First-principles data

compound  symmetry  functional  theoretical direct gap E<sub>g</sub>^dir [eV]
calcium lanthanum iron oxide (CaLa<sub>2</sub>FeO<sub>6</sub>)  No. 2  HSE06  3.25